Calculated properties

TlCd2MnBr8 [P-1]
functional: DFT-HSE06
calculated least direct gap: 0.83 eV
calculated band gap with spin-orbit coupling: 0.79 eV

C18H8F6N2 [P21/c]
functional: DFT-HSE06
calculated least direct gap: 3.06 eV
calculated band gap with spin-orbit coupling: 3.06 eV

C18H11BF2N2O2 [P21]
functional: DFT-HSE06
calculated least direct gap: 2.37 eV
calculated band gap with spin-orbit coupling: 2.34 eV

CaTiSi2O7 [C2]
functional: DFT-HSE06
calculated least direct gap: 4.87 eV
calculated band gap with spin-orbit coupling: 4.87 eV

CdThF6 [Fm-3m]
functional: DFT-HSE06
calculated least direct gap: 8.24 eV
calculated band gap with spin-orbit coupling: 7.22 eV
calculated least direct gap with spin-orbit coupling: 8.12 eV

Cd2PaNpO8 [Cmmm]
functional: DFT-HSE06
calculated least direct gap: 2.57 eV
calculated band gap with spin-orbit coupling: 2.26 eV
calculated least direct gap with spin-orbit coupling: 2.30 eV

C2H7AgN6O [P21/c]
functional: DFT-HSE06
calculated least direct gap: 4.52 eV
calculated band gap with spin-orbit coupling: 4.50 eV

C12H10CuN6O3 [P-1]
functional: DFT-HSE06
calculated least direct gap: 2.94 eV